DFT-HSE06 predicts that Ge3SiO8 (Cmmm) (temperature: 300) has a lattice thermal conductivity along c at 300 K by the Boltzmann equation in HSE06 of 48.08 W/(m K). r²SCAN+rVV10 predicts that RbCdCl₃ (No. 62) has a calculated band gap of 4.3 eV. r²SCAN+U gives Bi₂CdMnO₆ (11-23) (No. 146) a surface energy of 0.8 J/m2. DFT-r2SCAN gives AcCd₂ (No. 191) (remark: the magnetic order is undecided) a largest atomic moment of 0.03 μB, a magnetisation of 0.01 T, a size of the spin polarisation at Fermi level of 9 % and a lead of parallel spins over the best other order of 0.4 meV per magnetic atom. DFT-r2SCAN gives Al4SiO8 (C2/m) a calculated band gap of 5.5 eV. In experiments on Al4SiO8 (mullite, Pbam), the band gap is 7.7 eV (single crystal, electron energy loss). DFT-PBEsol gives cubic BAs (temperature: 300) a lattice thermal conductivity in its best direction at 300 K by the Boltzmann equation in PBEsol of 1245.94 W/(m K), a mean lattice thermal conductivity with one isotope of each element at 300 K by the Boltzmann equation in PBEsol of 1431.88 W/(m K), a share of the heat-carrying phonons' scattering that is by four-phonon collisions at 300 K by the Boltzmann equation in PBEsol of 25.2 %, a free path beyond which half of the heat is carried at 300 K by the Boltzmann equation in PBEsol of 1133.2 nm, a lattice thermal conductivity along a at 300 K by the Boltzmann equation in PBEsol of 1245.94 W/(m K) and a lattice thermal conductivity along b at 300 K by the Boltzmann equation in PBEsol of 1245.94 W/(m K). Experiment gives it a thermal conductivity of 11.4 W/(cm K) (zincblende). DFT-r2SCAN predicts that K₂Ba₅Sb₃As (No. 63) has a bulk modulus of 19 GPa. r²SCAN, for the best-conducting or the mean polarisation gives Ag₆GeO₄(SO₄) (No. 141) a photon energy at which transitions between bands give an ε2 of 1 for the best-conducting or the mean polarisation of 1.30 eV. r²SCANh gives SrCN₂ (No. 58) a calculated band gap of 4.5 eV. phonons at Γ and the response to a field (r²SCAN) gives GaP (No. 58) (temperature: 300, bands: hse06, carriers: holes, doping: 19) a static permittivity, as AMSET was given it of 11.1 and a polar phonon's effective energy of 48 meV. DFT-HSE06 predicts that PbTh7O16 (Fm-3m) has a net moment of 0.0 μB/atom. r²SCAN+rVV10 gives B₄O₅N₃H₇ (011) (No. 4) a surface energy of 0.2 J/m2. DFT-r2SCAN predicts that Cu₈GeTeS₅ (No. 31) has a density of 5.73 g/cm³, an energy above competing phases of 90 meV/atom and a cohesive energy of 3.66 eV/atom. DFT-r2SCAN gives PdAsP (No. 9) a bulk modulus of 103 GPa. r²SCAN+rVV10 predicts that Y(O2)F (P-421m) has a density of 5.12 g/cm³ and a cohesive energy of 5.53 eV/atom. DFT-r2SCAN predicts that CuMgS₂ (01-12) (No. 160) (remark: perhaps lowered by a distortion) has a surface energy of 0.6 J/m2. r²SCAN+U gives ilmenite-type NiMnO₃ a shear modulus of 109 GPa and a Young's modulus of 277 GPa. r²SCAN+rVV10 predicts that Cs₃BaBi₄O₁₂ (No. 229) has a net moment of 0.0 μB/atom. DD-r²SCANH with spin-orbit coupling predicts that AgC₂N₃ (No. 11) has an excess of the least direct gap over the band gap by DD-r2SCANH of 0.45 eV. r²SCAN+rVV10 gives Ga₂PSe (No. 84) a density of 4.33 g/cm³ and a cohesive energy of 3.56 eV/atom. Boltzmann equation in the hybrid HSE06 gives Sr₂CeHfO₆ (No. 14) (temperature: 300) a mean lattice thermal conductivity at 300 K by the Boltzmann equation in HSE06 of 3.20 W/(m K), a lattice thermal conductivity in its worst direction at 300 K by the Boltzmann equation in HSE06 of 3.08 W/(m K), a ratio of the best direction's lattice thermal conductivity to the worst's at 300 K by the Boltzmann equation in HSE06 of 1.07, a mean width of the phonons, as a share of their frequency, in HSE06 at 300 K of 3.5 % and a share of the lattice thermal conductivity that is tunnelling between modes at 300 K by the Boltzmann equation in HSE06 of 16.21 %. DFT-r2SCAN gives Nd₂Zn₆PbGe₂ (122) (No. 38) a surface energy of 0.9 J/m2. DFT-r2SCAN predicts that SnGeTeSe (No. 8) has an energy of formation of -0.2 eV/atom. Boltzmann equation in r²SCAN+U predicts that Mg3NiO4 (Pm-3m) (temperature: 300, grain: 20) has a mean width of the phonons, as a share of their frequency, at 300 K by the Boltzmann equation in r2SCAN+U of 0.87 % and a share of the lattice thermal conductivity that is tunnelling between modes at 300 K by the Boltzmann equation in r2SCAN+U of 1.62 %.